Simulation summary

orthorhombic B4Ge2Hf3 (space group Cmmm, #65), no spin / DFT (PBE) / density 9.82 g/cm³ / cohesive energy 6.36 eV/atom / states at Fermi level 0.23 per eV per atom
hexagonal BaLa2Sn3Zn3 (space group P63/mmc, #194) / r2SCAN meta-GGA / volume 28.1 Å³/atom
orthorhombic LaNiO4Y (space group Cmc21, #36) / r2SCAN meta-GGA / net moment 0.00 μB/atom
hexagonal F12Mo2Pb3 (space group P-6, #174) / DFT (PBEsol) / energy of formation -2.26 eV/atom
rhombohedral europium(II) phosphate (space group R-3m, #166) / DFT (PBE) / energy of formation -2.42 eV/atom
monoclinic Lu2Pt2Y (space group C2/m, #12) / r2SCAN meta-GGA / net moment 0.00 μB/atom
orthorhombic CaN2Ti (space group Pmmn, #59) / r²SCANh / net moment 0.00 μB/atom
LiBe2MnN4 (space group Pmn21) / DFT (PBE) / calculated least direct gap 0.65 eV
TlAlF4 (space group P4/mbm) / r2SCAN meta-GGA / density 6.19 g/cm³ / energy above competing phases -22 meV/atom / cohesive energy 4.79 eV/atom; vs experiment: TlAlF4 (tetragonal, P4/mmm): density 6.09 g/cm³
U2OSe2 (space group P212121) / r²SCAN+rVV10 / net moment 0.00 μB/atom
tetragonal Br4F2Rb2Ti (space group I4/mmm, #139) / DD-r²SCANH with spin-orbit coupling / calculated band gap 4.19 eV
monoclinic ClLaP (space group P21/c, #14) / r²SCAN+rVV10 / volume 25.9 Å³/atom
cubic AlAuZr (space group F-43m, #216) / r2SCAN meta-GGA / density 8.40 g/cm³ / energy above competing phases 28 meV/atom / cohesive energy 4.90 eV/atom
hexagonal CsF2LuO (space group P63/mmc, #194), no spin / HSE06 hybrid DFT / volume 20.1 Å³/atom
tetragonal lead tungstate (space group I41/amd, #141) / HSE06 hybrid DFT / calculated band gap 4.78 eV; vs experiment: PbWO4 (scheelite, I41/a): band gap 3.9 eV
trigonal Co2Cs4Fe2O9 (space group P-3, #147) / r2SCAN meta-GGA / volume 21.0 Å³/atom
rhombohedral ordered NaTa0.5Nb0.5O3 (space group R3, #146) / r2SCAN meta-GGA / volume 11.9 Å³/atom
cubic Cd2CoO4 (space group Fd-3m, #227) / r²SCAN+U / energy of formation -1.05 eV/atom
monoclinic tin(IV) bromide (space group P21/c, #14) / r²SCAN+rVV10 / shear modulus 5 GPa / Young's modulus 13 GPa
triclinic Fe4O11P2 (space group P-1, #2) / r²SCAN+rVV10 / net moment 0.00 μB/atom
ScBe2Si2 (space group P-3m1) / r2SCAN meta-GGA / energy of formation -0.18 eV/atom
monoclinic Ba2Na10O7 (space group Cm, #8) / DFT (PBEsol) / energy of formation -1.47 eV/atom
orthorhombic CsGaSnTe4 (space group I222, #23), temperature: 300 / Boltzmann equation in PET-MAD, on a structure that the potential relaxed and DFT didn't / mean lattice thermal conductivity at 300 K by the Boltzmann equation in a learned potential 0.93 W/(m K) / lattice thermal conductivity in its best direction at 300 K by the Boltzmann equation in a learned potential 2.13 W/(m K) / lattice thermal conductivity in its worst direction at 300 K by the Boltzmann equation in a learned potential 0.32 W/(m K) / ratio of the best direction's lattice thermal conductivity to the worst's at 300 K by the Boltzmann equation in a learned potential 6.71 / mean lattice thermal conductivity with one isotope of each element at 300 K by the Boltzmann equation in a learned potential 0.94 W/(m K) / mean width of the phonons, as a share of their frequency, at 300 K by the Boltzmann equation in a learned potential 3.3 %
triclinic ordered WTe1.5S0.5 (space group P1, #1), no spin / r²SCAN+rVV10 / energy of formation -0.27 eV/atom
hexagonal PRhY (space group P63/mmc, #194) / r2SCAN meta-GGA / volume 18.6 Å³/atom
SrCdSe2 (space group R3m) / r²SCAN+rVV10 / density 4.34 g/cm³ / energy above competing phases 269 meV/atom / cohesive energy 3.46 eV/atom
TiCrH4 (space group R-3m) / r2SCAN meta-GGA / largest atomic moment 2.48 μB / magnetisation 0.00 T / size of the spin polarisation at Fermi level 0.0 % / lead of parallel spins over the best other order -56 meV per magnetic atom
cubic ordered Na0.5Li0.5PbF3 (space group Fm-3m, #225) / HSE06 hybrid DFT / calculated band gap 5.15 eV
CePtAu (space group C2/m) / r²SCAN+rVV10 (remark: the magnetic order is undecided) / largest atomic moment 0.80 μB / magnetisation 0.00 T / size of the spin polarisation at Fermi level 0.0 % / lead of parallel spins over the best other order -2 meV per magnetic atom
orthorhombic AlMnY (space group Amm2, #38) / r2SCAN meta-GGA / largest atomic moment 3.94 μB / magnetisation 0.18 T / size of the spin polarisation at Fermi level 69 % / lead of parallel spins over the best other order -188 meV per magnetic atom
triclinic lithium ferrite (space group P1, #1) / r2SCAN meta-GGA / calculated least direct gap 1.94 eV
rhombohedral barium manganate(V) (space group R-3m, #166), element: Mn / r²SCAN+U / field gradient Vzz at Mn 0.67 10²¹ V/m² / asymmetry η of the gradient at Mn 0.00 / quadrupole coupling of ⁵⁵Mn 5.35 MHz / frequency of ⁵⁵Mn's highest NQR line 1.60 MHz